{"formula": "Li2ZnGa", "sg": "F-43m, cubic", "xc": "r2SCAN, from the optical spectrum", "Drude plasma energy ħω_p [eV]": 7.39}